Formula; Symmetry; System; Theory; Result
Hf2TaS5Te; Cm; sheet, 2 layers; r2SCAN+D3(BJ); density of states within about 0.2 eV of the Fermi level 0.327 states/eV per atom
Pt4SSe6Te; P1; -; r2SCAN+rVV10; "lattice constant a 3.748 Å; lattice constant b 6.490 Å; lattice constant c 11.16 Å"